DFT results

formula	space group	method	remark	result
Co2TiIn	P6_3/mmc, hexagonal	DFT (r2SCAN)	-	cell volume per atom 15 Å^3/atom
GdZrO4	P-1	DFT (r2SCAN)	the magnetic order is undecided	magnetization M 0.3 μB per atom